bare Ge(100) in the p(2×2) buckled-dimer reconstruction relative to OH-terminated amorphous SiO2 (4.1 groups/nm²), initial uptake of (tert-butyl)phosphine with no inhibitor, at 10 Pa precursor by transition-state theory on rev-vdW-DF2//r2SCAN+rVV10 (no better than guessing on published processes) (remark: this method missed its lab check on sticking probabilities; first steps on ideal surfaces, not a film's selectivity; one patch of a glass that a learned potential made; the limits are for a further step that takes 1 s or no time; the slab has a lower form; this approach missed its lab check on selectivity; uptake on SiO2 may be too low; uptake on bare Ge may be too low) => lower bound on log10 of the uptake rate on bare germanium relative to SiO2 at 400 °C 10.3, lower bound on log10 of the uptake rate on bare germanium relative to SiO2 at 500 °C 7.4, lower bound on log10 of the uptake rate on bare germanium relative to SiO2 at 600 °C 6.0, high end of the range of log10(rate of uptake on adsorbate-free Ge / rate on SiO2) at 400 °C 17.8, high end of the range of log10(rate of uptake on adsorbate-free Ge / rate on SiO2) at 500 °C 15.6, high end of the range of log10(rate of uptake on adsorbate-free Ge / rate on SiO2) at 600 °C 13.9